DFT (PBEsol) predicts that a (0001) slab of intermetallic Rh3Pt (P63/mmc) (6.6 Å film) has a density of states N(E) averaged over approximately E_F ± 0.2 eV of 1.840 states/eV per atom.